{"formula": "4H-SiC", "case": "missing C atom neighboring a vanadium substitutional on Si, C on h and Si on k, m = 1 μB at charge +2, m = 2 μB at charge +1, q = +1 in a metastable configuration", "xc": "DD-r2SCAN", "remark": "such values missed their lab check", "full width at half maximum of the emission band at 0 K for electron capture at charge +2 [eV]": 0.38}
{"formula": "m-HfO2", "case": "O_i–H_i center, total magnetic moment 1 μB for q = +2 and 0 μB for q = +1, metastable configuration at q = +2", "xc": "DD-r2SCAN", "remark": "the pair isn't bound at some charges; one charge is only metastable; such values missed their lab check", "full width at half maximum of the emission band at 0 K for electron capture at charge +2 [eV]": 0.54}
{"formula": "diamond cubic Si", "sg": "Fd-3m", "case": "Sn_Si–In_Si center, total spin moment of 1 μB in the 0 charge state and 0 μB in the -1 charge state", "xc": "HISS", "remark": "the pair isn't bound at some charges; such values missed their lab check", "full width at half maximum of the emission band at 0 K for electron capture at charge 0 [eV]": 0.16, "PL FWHM (0 K, hole capture, initial charge -1) [eV]": 0.14}
{"formula": "HfZrO4", "sg": "Pc", "case": "N_O, O site, CN = 2 Hf + 1 Zr, ⟨d⟩ = 2.11 Å, M = 1 μB (q = +2) and 0 μB (q = +1), metastable geometry for q = +1", "xc": "DD-r2SCAN", "remark": "such values missed their lab check", "full width at half maximum of the emission band at 0 K for electron capture at charge +2 [eV]": 0.56}
{"formula": "zinc-blende SiGe", "sg": "F-43m", "case": "interstitial H next to interstitial O, an ordered alloy, net spin 0 μB at charge +1 and 1 μB at charge 0, in a metastable form at charge 0", "xc": "DFT-r2SCAN", "remark": "one charge is never the lowest (negative U); one charge would lose its carrier to a band; depends on the cell's size; such values missed their lab check", "PL FWHM (0 K, hole capture, initial charge 0) [eV]": 0.04}